Simulation summary

Task: estimate the HSE06 result for CoBaO2 (Cmcm).
Answer: magnetic moment per atom 0.25 μB per atom

Q: What does LDA give for AgCd2Fe (P4/mmm) (+2% biaxial strain parallel to (001))?
A: The magnetic moment per atom is 0.60 μB per atom.